Computed values

Q: What does r²SCAN give for InNi2Pt (P4/mmm, No. 123)?
A: The magnetisation μ_0M is 0.20 T and the spin polarization at the Fermi level is -55 %.

Q: What does r²SCAN give for Si3Y4Zn (Pmm2, No. 25)?
A: The magnetisation μ_0M is 0.061 T and the spin polarization at the Fermi level is 17 %.